Measurements on Tl2SnS3 (monoclinic, C2/m) find a density of 6.34 g/cm³. At the r2SCAN level, Tl₂SnS₃ (Pnma, no. 62) shows a density of 6.01 g/cm³, an energy above competing phases of 31 meV/atom and a cohesive energy of 3.20 eV/atom.

At the r2SCAN level, CsCr2OS2 (P4/mmm) shows a density of 4.42 g/cm³, an energy above competing phases of 13 meV/atom, a cohesive energy of 4.21 eV/atom and a states at Fermi level of 0.47 per eV per atom.

According to r2SCAN+rVV10, Fe₂VS₄ (Fdd2, no. 43) has a density of 4.19 g/cm³, a cohesive energy of 4.63 eV/atom and a states at Fermi level of 0.255 per eV per atom.

At the r2SCAN+rVV10 level, SrCaO2 (Fd-3m) shows a density of 4.34 g/cm³, an energy above competing phases of 28 meV/atom and a cohesive energy of 5.60 eV/atom.

According to r2SCAN, RbMn₃O₆ (C2/m, no. 12) has a density of 4.72 g/cm³, an energy above competing phases of 9 meV/atom and a cohesive energy of 4.82 eV/atom.

Experimentally, Ca2B2O5 (P21/c) has a density of 2.85 g/cm³. At the r2SCAN level, Ca₂B₂O₅ (dicalcium diborate) (P-1, no. 2) shows a density of 2.75 g/cm³, an energy above competing phases of 2 meV/atom and a cohesive energy of 6.48 eV/atom.

According to PBE, NaVH₅ (P4/nmm, no. 129) has a density of 2.55 g/cm³, a cohesive energy of 2.63 eV/atom and a states at Fermi level of 0.05 per eV per atom.

At the r2SCAN level, Ca7Mg (Fm-3m) shows a density of 1.57 g/cm³, an energy above competing phases of 47 meV/atom, a cohesive energy of 2.01 eV/atom and a states at Fermi level of 1.16 per eV per atom.

In the lab, I (Cmce) shows a density of 4.93 g/cm³ (I2 molecular solid, 298 K) and a cohesive energy of 1.11 eV per atom (orthorhombic). At the r2SCAN+rVV10 level, orthorhombic elemental iodine (Cmce, no. 64) shows a density of 5.18 g/cm³, an energy above competing phases of 0 meV/atom and a cohesive energy of 1.45 eV/atom.

At the r2SCAN+rVV10 level, HfSnCl₆ (R-3, no. 148) shows a density of 3.96 g/cm³, an energy above competing phases of 14 meV/atom and a cohesive energy of 4.05 eV/atom.

At the r2SCAN level, LuHf2O4(AsO4) (I-42m) shows a density of 8.98 g/cm³ and a cohesive energy of 6.70 eV/atom.

At the r2SCAN level, LaBe₂H₇ (R-3, no. 148) shows a density of 2.98 g/cm³, an energy above competing phases of 25 meV/atom and a cohesive energy of 3.09 eV/atom.

According to r2SCAN, FeV₂S₆ (C2/m, no. 12) has a density of 3.49 g/cm³, an energy above competing phases of 97 meV/atom, a cohesive energy of 4.30 eV/atom and a states at Fermi level of 0.10 per eV per atom.

According to PBE, CaNi₂Zn₃ (P6/mmm, no. 191) has a density of 6.13 g/cm³, an energy above competing phases of 17 meV/atom, a cohesive energy of 2.76 eV/atom and a states at Fermi level of 0.49 per eV per atom.

According to r2SCAN, La₅Ge₃C (P6₃/mcm, no. 193) has a density of 6.23 g/cm³, an energy above competing phases of 91 meV/atom, a cohesive energy of 5.05 eV/atom and a states at Fermi level of 0.96 per eV per atom.

According to PBE, Na₄VO₄Cl (P4/nmm, no. 129) has a density of 2.41 g/cm³, an energy above competing phases of 147 meV/atom and a cohesive energy of 4.33 eV/atom.

As measured, Bi2S3 (Pnma) has a density of 6.78 g/cm³ (bismuthinite) and a cohesive energy of 2.89 eV per atom (heats of formation). At the r2SCAN+rVV10 level, bismuthinite (Bi2S3) (Pnma) shows a density of 6.81 g/cm³, an energy above competing phases of -83 meV/atom and a cohesive energy of 3.32 eV/atom.

At the r2SCAN+rVV10 level, Cs2OsCl4F2 (I4/mmm) shows a density of 4.31 g/cm³, an energy above competing phases of 5 meV/atom and a cohesive energy of 3.80 eV/atom.

At the vdW-DF-cx level, LiGeN (P3m1, no. 156) shows a density of 4.29 g/cm³.

In experiments on LiNbO3 (R3c), the density is 4.7 g/cm³ (single crystal, Li-deficient). According to r2SCAN+rVV10, LiNbO3 (Cmcm) has a density of 4.29 g/cm³, an energy above competing phases of 51 meV/atom and a cohesive energy of 6.17 eV/atom.

According to r2SCAN+rVV10, LiSrVO4 (P63) has a density of 3.53 g/cm³ and a cohesive energy of 5.70 eV/atom.

At the r2SCAN level, NbTc₂Ga (Fm-3m, no. 225) shows a density of 9.88 g/cm³, an energy above competing phases of 59 meV/atom, a cohesive energy of 5.73 eV/atom and a states at Fermi level of 0.83 per eV per atom.

According to PBE, PaPtSi (P-6m2, no. 187) has a density of 12.83 g/cm³, an energy above competing phases of -118 meV/atom, a cohesive energy of 6.68 eV/atom and a states at Fermi level of 0.98 per eV per atom.

At the r2SCAN level, RaNi₂P₄ (Immm, no. 71) shows a density of 6.16 g/cm³, an energy above competing phases of 6 meV/atom, a cohesive energy of 4.17 eV/atom and a states at Fermi level of 0.29 per eV per atom.

According to r2SCAN, LiNiPd₂ (Fm-3m, no. 225) has a density of 8.85 g/cm³, a cohesive energy of 3.79 eV/atom and a states at Fermi level of 0.571 per eV per atom.

At the r2SCAN+rVV10 level, TlAuI₂ (I-42m, no. 121) shows a density of 7.49 g/cm³ and a cohesive energy of 2.63 eV/atom.

At the r2SCAN level, AgFeF₅ (P-1, no. 2) shows a density of 4.58 g/cm³, an energy above competing phases of 49 meV/atom and a cohesive energy of 3.72 eV/atom.

According to r2SCAN+U, Cs₂CaCoO₄ (I-4, no. 82) has a density of 4.35 g/cm³ and an energy above competing phases of 86 meV/atom.

At the PBE level, RbTaF₆ (rubidium hexafluorotantalate(V)) (Cmcm, no. 63) shows a density of 2.56 g/cm³, an energy above competing phases of 15 meV/atom and a cohesive energy of 5.26 eV/atom.

At the r2SCAN level, Cu3ZrF13 (Cm) shows a density of 3.86 g/cm³ and a cohesive energy of 3.97 eV/atom.

At the PBE level, CaTiN₂ (P2₁/c, no. 14) shows a density of 3.06 g/cm³, an energy above competing phases of 55 meV/atom and a cohesive energy of 5.78 eV/atom.

According to r2SCAN, orthorhombic perovskite NaOsO₃ has a density of 8.03 g/cm³, an energy above competing phases of 7 meV/atom and a cohesive energy of 4.98 eV/atom.